First-principles data

Calculations on a Sn substitutional on As in c-BAs (chemical potentials referenced to the elemental phases) with HSE06 (remark: not checked against measurements) yield a formation energy with the Fermi level at midgap of 2.03 eV, a defect charge state q (EF at midgap) of -1 e, an E_form at the VBM (q = 0) of 2.62 eV and an E_form at the VBM (q = -1) of 2.95 eV. Calculations on the reaction O-H* + Ge2H6 → O-GeH3* + GeH4 on a-SiO2 in the dried state (surface concentration of free OH: 1.4/nm²) with Si sites that are strained and exposed (1.45 nm² periodic slab, gas held at 10 Pa) with transition-state theory on ωB97M-V//r²SCAN+rVV10 (remark: r2SCAN+rVV10 missed its lab check on sticking probabilities; one patch of a glass that a learned potential made; the slab has a lower form; with estimated vibrations) yield a log10 of the forward rate constant from the adsorbed state (s⁻¹) at 250 °C of -10.9.